Calculated properties

At the rev-vdW-DF2 level, the surface reaction Al(N(CH₃)₂)Br₂(ads) → Al(N(CH₃)₂)Br(ads) + Br(ads) on Al-terminated γ-TiAl(110) shows an aluminum-bromine distance in the activated complex (bond being broken) of 3.38 Å, a magnitude of the imaginary frequency at the transition state in the rigid-slab approximation of 30 cm^-1, a q_ads(TS), net Bader charge of -1.39 e and a zero-point energy contribution to the forward activation barrier of -0.01 eV.